[r2SCAN] substitutional Si on the Ti site at the Σ5 (310)/[001] STGB of rock-salt TiN, solute on the Ti site 1.1 Å away from the interface plane, boundary area of 0.57 nm² per solute atom (remark: not checked against measurements): solute binding energy relative to a substitutional site in bulk TiN, negative if bound = -0.22 eV